[r²SCAN+rVV10] Th(SeO3)2 (No. 15): theoretical band gap = 4.91 eV
[LDA against the same mixture] Si7B6O23 (No. 46), compare: mixture: energy in LDA above the mixture of its competing phases = 53 meV per atom
[DFT-r2SCAN] KB2F7 (Pca21): theoretical least direct gap = 9.35 eV
[DFT-PBE] Li8MgGe (P4/nmm): density = 1.36 g/cm³, cohesive energy = 1.94 eV/atom, states at Fermi level = 0.29 per eV per atom
[DFT-PBE] NaCrS2 (No. 186): density = 3.21 g/cm³, energy above competing phases = 1 meV/atom, cohesive energy = 3.79 eV/atom [experimental value: NaCrS2 (caswellsilverite, R-3m): density 3.3 g/cm³ (calculated from cell, X-ray)]
[DFT-PBE] CsTl2HgCl5 (I4/mcm): density = 5.04 g/cm³, energy above competing phases = 10 meV/atom, cohesive energy = 2.49 eV/atom
[DFT-PBE] Mn2Pd (No. 139): formation energy = -0.06 eV per atom
[r²SCAN+U] Sr2FeInO5 (Ima2): volume = 14.2 Å³ per atom
[a learned potential, which relaxed it where DFT didn't] CsKS (No. 216): volume, as a learned potential alone relaxes it = 38.90 Å³ per atom, formation energy, as a learned potential alone relaxes it = -1.188 eV per atom, energy above rivals, as a learned potential alone relaxes it = 76 meV per atom
[HSE06+D3] Bi2ZnTiO6 (No. 6): formation energy = -1.84 eV per atom
[DFT (HSE06)] perovskite RbCoF3: band gap of the HSE06 run from which G0W0 starts = 5.12 eV
[DFT-HSE06] Ca3(PO4)2 (R-3m): theoretical band gap = 7.48 eV